First-principles data

When AcPb3 (R-3m) is calculated with r²SCAN (remark: with spin-orbit coupling), the energy relative to the most stable decomposition products is 53 meV per atom.
We ran r2SCAN+rVV10 on TlCuSe4 (P2_12_12_1) (remark: with spin-orbit coupling) and found that its energy relative to the most stable decomposition products is 45 meV per atom.
When CuHg2AlTe4 (I-42m) is calculated with HSE, the energy relative to the most stable decomposition products is 10 meV per atom.
When Ag2InAlSe4 (I-4) is calculated with r²SCAN, the energy relative to the most stable decomposition products is 1 meV per atom.
We ran r²SCAN on Lu5Y5Ni4Pt4Au2Sn2Bi4Sb4 (I-4) and found that its energy relative to the most stable decomposition products is 36 meV per atom.
We ran r²SCAN on FePtSb6 (C2/m) and found that its energy relative to the most stable decomposition products is -7 meV per atom.
When Pb5MnTi4O15 (P4) is calculated with r²SCAN (remark: with spin-orbit coupling), the energy relative to the most stable decomposition products is 33 meV per atom.
We ran r2SCAN+U on Mg8Ni3Mn2O13 (P1) and found that its energy relative to the most stable decomposition products is 21 meV per atom.
When Hg2AuAlTe4 (I-42m) is calculated with r2SCAN+rVV10 (remark: with spin-orbit coupling), the energy relative to the most stable decomposition products is 41 meV per atom.
We ran r²SCAN on ScHfIr2BiTe (I-4) (remark: with spin-orbit coupling) and found that its energy relative to the most stable decomposition products is 125 meV per atom.
We ran r2SCAN+U on KFe(SeO3)2 (P-3m1) and found that its energy relative to the most stable decomposition products is 41 meV per atom.
When ZnMo3Te4 (P-1) is calculated with r2SCANh (remark: with spin-orbit coupling), the energy relative to the most stable decomposition products is 51 meV per atom.
When BiNiO3 (Pnma) is calculated with r2SCAN+U, the energy relative to the most stable decomposition products is -10 meV per atom.
When CuAu3Ga2Al2Te8 (P-4) is calculated with HSE, the energy relative to the most stable decomposition products is 19 meV per atom.
We ran r²SCAN on Pt2SeI2 (I4_1/amd) (remark: with spin-orbit coupling) and found that its energy relative to the most stable decomposition products is 54 meV per atom.
We ran r²SCAN on LuYInSbO7 (Imma) and found that its energy relative to the most stable decomposition products is 23 meV per atom and its cohesive energy is 5.76 eV per atom.
When Ge2SeS (Pmc2_1) is calculated with r2SCAN+rVV10, the energy relative to the most stable decomposition products is 31 meV per atom.
We ran HSE on ScGa2O4 (C2/m) and found that its energy relative to the most stable decomposition products is 4 meV per atom.
When LiC5 (C2/m) is calculated with r²SCAN, the energy relative to the most stable decomposition products is 17 meV per atom.
We ran r2SCAN+rVV10 on La16As2O16Te3Se2 (Immm) and found that its energy relative to the most stable decomposition products is 27 meV per atom.
We ran r²SCAN on LiMg3SnB4H (P3m1) and found that its energy relative to the most stable decomposition products is 108 meV per atom.
When Ba2SrCaIn2Sb2O12 (P1) is calculated with HSE, the energy relative to the most stable decomposition products is 30 meV per atom.
We ran r2SCAN+rVV10 on Ca2PtInGaAs3 (P3m1) and found that its energy relative to the most stable decomposition products is 88 meV per atom and its total density of states (TDOS) at EF is 0.31 per eV per atom.
We ran r²SCAN on BaPbLa2Ga2O8 (P2_1) and found that its energy relative to the most stable decomposition products is 22 meV per atom and its cohesive energy is 5.65 eV per atom.
When BiGaO3 (Pmc21) is calculated with r²SCAN, the energy relative to the most stable decomposition products is 42 meV per atom.
We ran r²SCAN on Sc17Ti18N36 (C2/m) and found that its energy relative to the most stable decomposition products is 14 meV per atom, its cohesive energy is 6.61 eV per atom and its total density of states (TDOS) at EF is 0.26 per eV per atom.
When columbite-type NiV2O6 is calculated with r2SCAN+U, the energy relative to the most stable decomposition products is 7 meV per atom.
When Bi2CdS4 (R-3m) is calculated with r2SCAN+D4, the energy relative to the most stable decomposition products is 32 meV per atom.
When LiIn2Pb (P4/mmm) is calculated with r²SCAN, the energy relative to the most stable decomposition products is 32 meV per atom and the total density of states (TDOS) at EF is 0.34 per eV per atom.
When HfSn2S4 (Pnma) is calculated with r2SCAN+rVV10, the energy relative to the most stable decomposition products is 59 meV per atom and the cohesive energy is 4.73 eV per atom.
When LuHf3C4 (Cmmm) is calculated with r²SCAN, the energy relative to the most stable decomposition products is 52 meV per atom and the total density of states (TDOS) at EF is 0.26 per eV per atom.
We ran HSE on SrMg2N2 (P-3m1) and found that its energy relative to the most stable decomposition products is -22 meV per atom.